Calculated properties

Within r2SCAN meta-GGA, MoSiC2 (space group No. 186) is found to have a formation energy from the elements of 0.2 eV atom⁻¹.
ScAlGaN3 (space group No. 156) was studied in DFT (PBEsol), where its formation energy from the elements equals -1.2 eV atom⁻¹.
Au2AgSn (space group No. 187) was studied in DFT-LDA, where its formation energy from the elements equals 0.0 eV atom⁻¹.
Within SevenNet-0 (machine-learned potential), La2Bi (space group I4/mmm) is found to have a formation energy from the elements of -0.8 eV atom⁻¹.